Within HSE06 on r2SCAN+rVV10 geometries, polar orthorhombic HfO2 containing Sn on 6.25% of cation sites and uncompensated V_O on 1.56% of O sites (zero external stress, single Hf30Sn2O63 SQS cell, concerted ferroelectric switching via tetragonal geometry) (remark: not checked against measurements; the tetragonal structure is distorted) is found to have a switching barrier of 65.0 meV per formula unit.